Simulation summary

Ag6GeO4(SO4) (I41/amd) by HSE06 + spin-orbit coupling -> undoped Seebeck coefficient (a, 600 K) -199 μV/K, undoped Seebeck coefficient (a, 900 K) -190 μV/K, undoped Seebeck coefficient (c, 600 K) -505 μV/K, undoped Seebeck coefficient (c, 900 K) -396 μV/K
Ba₂PCl (R3̄m) by r2SCAN + spin-orbit coupling (remark: The undoped crystal's own electrons and holes change the coefficient by 10 μV/K or more up to 10¹⁸ per cm³ at 900 K, and the second set's often at heavier doping and lower temperature too. Those values hang on the gap, and on giving electrons and holes the same relaxation time. r2SCAN usually makes a gap too narrow. HSE06 gives these bands a gap of 1.81 eV) -> undoped Seebeck coefficient (900 K) -736 μV/K
Ag₃SF (R3) by HSE06 + spin-orbit coupling -> undoped Seebeck coefficient (900 K) -469 μV/K
ordered Bi₂Te₂.₅Se₀.₅ (C2/m) by r2SCAN + spin-orbit coupling (remark: The undoped crystal's own electrons and holes change the coefficient by 10 μV/K or more up to 10²¹ per cm³ at 300 K, up to 10²¹ at 600 K and up to 10²¹ at 900 K, and the second set's often at heavier doping and lower temperature too. Those values, of which some even have their sign reversed, hang on the overlap, and on giving electrons and holes the same relaxation time. r2SCAN can close a real gap. HSE06 gives these bands no gap) -> undoped Seebeck coefficient (300 K) -15 μV/K, undoped Seebeck coefficient (600 K) -29 μV/K, undoped Seebeck coefficient (900 K) -48 μV/K